{"formula": "gaseous AlMe(OSiMe3)", "case": "name: methyl(trimethylsiloxo)aluminium", "xc": "G0W0@ωB97X-D3(BJ)//ωB97X-D3(BJ)", "remark": "not checked against measurements", "binding energy of the occupied level numbered 1 from the HOMO, degenerate sets counted once [eV]": 7.5, "binding energy of the occupied level numbered 2 from the HOMO, degenerate sets counted once [eV]": 10.5, "binding energy of the occupied level numbered 3 from the HOMO, degenerate sets counted once [eV]": 11.0, "binding energy of the occupied level numbered 4 from the HOMO, degenerate sets counted once [eV]": 11.7, "binding energy of the occupied level numbered 5 from the HOMO, degenerate sets counted once [eV]": 12.3, "binding energy of the occupied level numbered 6 from the HOMO, degenerate sets counted once [eV]": 13.5}
{"formula": "Zr substituting for one Si atom at a depth of 2.1 Å in Sc-terminated ScSi(010)", "case": "axes c < a < b, Zr relaxes off the site", "xc": "RPBE on rescaled rev-vdW-DF2 geometries", "remark": "the same calculation in rev-vdW-DF2 missed its lab check on pure metals; a host atom moved far off its site", "E_f(Zr_Si) with respect to solid Zr and Si [eV]": 2.87}
{"formula": "C_i near SiO2 on polar-face 4H-SiC (model 3)", "case": "0.6 Å into the amorphous SiO2 from interface 2, the C face, (000-1), of 4H-SiC against SiO2, bonded to 1 C + 1 O at charge +2, bonded to 1 C + 1 H + 2 Si at charge -2", "xc": "HISS", "remark": "one site in one model; includes a wider rearrangement of the stack; the defect moves or rebonds away from this site; the same calculation in HSE06 missed its lab check", "position of the 0/-1 charge transition level relative to the valence-band maximum of 4H-SiC [eV]": 3.21, "position of the -1/-2 charge transition level relative to the valence-band maximum of 4H-SiC [eV]": 3.62}
{"formula": "ZnInGaO4 (IGZO)", "sg": "R3m", "case": "Ga-site vanadium, modeled as ordered, charge state q = +2", "xc": "PBEsol (partly with r2SCAN force constants) + T-matrix", "remark": "not checked against measurements; the defect's scattering is probably a little low; a charged defect's resonance can depend on the cell's size; the real, disordered material conducts heat much less well", "first (lowest) phonon-scattering resonance frequency, from phase shifts, whether sharp or broad [THz]": 4.8}
{"formula": "gas-phase dissociative electron attachment e⁻ + AlMe(NMe2)2 → Al(NMe2)2 + CH3⁻", "xc": "CCSD(T)//ωB97X-D3(BJ)", "remark": "not checked against measurements", "0 K thermochemical limit for the reaction [eV]": 3.55}
{"formula": "KTaO3", "sg": "Pm-3m", "case": "cubic perovskite structure, in tension along [110], other stresses relaxed", "xc": "RPBE", "remark": "the same calculation in r2SCAN missed its lab check; in r2SCAN an instability sets in before the peak", "ideal tensile strength σ_ideal at the first Cauchy stress maximum [GPa]": 50.9}
{"formula": "H interstitial in 3:1:2 (In:W:Zn) amorphous In-W-Zn oxide", "case": "structure 4, 155 atoms per cell", "xc": "HSE06 (relaxed in HSE06)", "remark": "a learned potential made the glass; not checked against measurements; the RPA puts such levels lower in energy", "(+1/-1) transition level below the conduction band minimum (most stable site for each charge state, hydride only for charge -1) [eV]": -0.54, "defect level +1/-1 below EC (positive = below the CBM), with each charge state at its minimum-energy site [eV]": -0.06}
{"formula": "otherwise clean Si(001)-(2×1) surface", "case": "reaction F* + H* → HF(g) (recombinative desorption) at facing atoms of two dimer rows (Si-F and Ge-H), in-plane supercell area 2.36 nm²", "xc": "r2SCAN+rVV10", "remark": "a bare dimer is flat rather than buckled in some state", "d(F–H) at the TS (bond formed) [Å]": 1.08, "d(Ge–H) at the TS (bond cleaved) [Å]": 2.13, "d(Si–F) at the TS (bond cleaved) [Å]": 2.04, "lower bound on the imaginary frequency of the transition state [1/cm]": 291}
{"formula": "amorphous In-Ga-Zn oxide (In:Ga:Zn = 1:3:2)", "case": "Ga atom (neighbours O at 1.78, 1.82 and 1.83 Å; nearest metal Zn at 2.65 Å; 1.9 Å from the defect) at an O vacancy with one H 4.2 Å away (charge 0; as H on metal; the missing O was bonded to 2 In and 1 Ga; the metals nearest to the vacant site are Ga at 1.9 Å, Zn at 1.9 Å, Zn at 2.3 Å, In at 3.1 Å and Ga at 3.8 Å)", "xc": "r2SCAN", "remark": "not checked against measurements; a learned potential made the glass; this method's Ga and In couplings were 30 to 70% too small in two measured radicals; the isotropic part lacks core polarization; this form is never the stable one in HSE06", "isotropic hyperfine coupling a_iso of gallium-69 [MHz]": 604, "smallest-magnitude ⁶⁹Ga A-tensor principal value [MHz]": 562, "intermediate-magnitude principal value of the ⁶⁹Ga hyperfine tensor [MHz]": 566, "largest-magnitude ⁶⁹Ga A-tensor principal component [MHz]": 685}
{"formula": "otherwise unpassivated GaSb(110) surface", "case": "reaction H2(g) + Cl* → H* + HCl(g) (exchange with a surface group; the molecule's H atom bonds to the surface group's Cl atom, and the rest of the molecule stays on the surface) at a surface Ga atom, co-adsorbed H on an adjacent Sb, slab supercell with 1.58 nm² surface area per side", "xc": "ωB97M-V//r2SCAN+rVV10", "remark": "not checked against measurements", "ΔE_ads before reaction (negative if bound) [eV]": -0.14, "ΔE_rxn from the separated reactants to the separated products [eV]": 1.10, "E_rxn with the gaseous product still adsorbed, relative to the separated reactants [eV]": 0.64, "desorption energy of the gaseous product [eV]": 0.47}
{"formula": "Mo occupying the Al sublattice at the Σ9 (221)[1-10] symmetric tilt boundary of CsCl-structured NiAl", "case": "with 4.06 solute atoms per square nanometre", "xc": "r2SCAN", "remark": "a lower structure may exist", "smallest distance between an molybdenum atom and any nickel atom [Å]": 2.46, "smallest distance between an molybdenum atom and any aluminum atom [Å]": 2.67, "Mo solute Bader net charge [e]": 0.17, "grain boundary expansion relative to the clean boundary, measured along the boundary normal [Å]": -0.07}
{"formula": "one Al atom on free-standing monolayer 1H-MoS2 with two neighbouring empty S columns", "xc": "HSE06+rVV10 on r2SCAN+rVV10 geometries", "remark": "the same calculation in r2SCAN+rVV10 missed its lab check; at its deepest site the atom has taken the place of one Mo, which it pushed off", "E_ads at the most favorable site, referenced to the isolated atom, positive for binding [eV]": 3.62, "energy of the lowest-energy site referenced to the adatom on the pristine sheet [eV]": -1.93}
{"formula": "V_N near the interfaces of SiO2 on polar-terminated GaN", "case": "3.9 Å into the GaN from interface 1, the Ga face, (0001), of GaN against SiO2, total charge +1, reaction: the N vacancy + H2 → 2 H on its cations", "xc": "r2SCAN + harmonic transition-state theory", "remark": "one path at one site in one model; the H2 is bound to the site; the products have a lower arrangement; only H's modes are counted; no tunnelling; not checked against measurements", "reverse H/D kinetic isotope effect at 125 °C": 1.2, "reverse H/D kinetic isotope effect at 400 °C": 1.3}
{"formula": "4H-SiC", "sg": "P63mc", "case": "vanadium (V, which isn't a vacancy) on Si's site next to a vacancy of Si, on the hexagonal site of Si and the quasi-cubic site of Si, net spin 1 μB at charge -2 and 0 μB at charge -3", "xc": "r2SCAN", "remark": "the spin is unsure; may be a broken-symmetry spin state; such values missed their lab check", "Franck–Condon energy EFC in final charge state -2, from the ground-state geometry of initial charge state -3 [eV]": 0.32, "SHR in charge state -2, from the geometry of charge state -3": 6.1, "effective mode energy in charge state -2, one-dimensional -2/-3 configuration coordinate [meV]": 43, "Franck–Condon energy EFC in final charge state -3, from the ground-state geometry of initial charge state -2 [eV]": 0.26, "SHR in charge state -3, from the geometry of charge state -2": 4.8, "effective mode energy in charge state -3, one-dimensional -2/-3 configuration coordinate [meV]": 41}
{"formula": "In-Ga-Zn oxide (amorphous, 2:1:2 metal atomic ratio)", "case": "O atom (bonded to 3 In; 2.63 Å from the defect) at an O vacancy with one H 2.1 Å away (charge -1; as H on metal; the missing O was bonded to 3 In and 1 Zn; the metals nearest to the vacant site are Zn at 1.7 Å, In at 1.7 Å, In at 2.1 Å, In at 2.6 Å and Zn at 3.6 Å)", "xc": "HSE06 on r2SCAN geometries", "remark": "such values missed their lab check; a learned potential made the glass; it may ionize in a larger cell; metals trap two of the electrons, and in HSE06 such forms are almost never as stable as charge +1", "¹⁷O QCC (C_Q) [MHz]": 3.73}
{"formula": "hydroxylated monoclinic HfO2(-111), with 2.3 terminal OH, 2.3 bridging OH and 2.3 H2O per nm²", "case": "reacted Si2Cl6 (split into Cl4Si2 (on O) and 2 × Cl (on Hf)), coverage 0.76 per nm²", "xc": "r2SCAN on r2SCAN+rVV10 geometries", "remark": "other products may be lower", "E_vac(with adsorbate) − E_vac(without adsorbate) [eV]": 0.85}